Computed values

compound; case; theory; remark; Bader atomic charge q(W) in the electronic ground state [e]; atoms-in-molecules (AIM) charge on W with the core vacancy present and its charge counted [e]; CLS_max − CLS_min for W 4f7/2 over like atoms (initial state) [eV]
bare (110)-oriented tungsten surface; "surface W atom (bonded to 10 W, and to F of the adsorbate; level with the adsorbate-free surface's top heavy atom; one of 4 alike) beside reacted NF3 (split into N (on W) and 3 × F (on W)), coverage 0.88 per nm²"; r²SCAN on r²SCAN+rVV10 geometries; other products may be lower; 0.20; -0.36; 0.13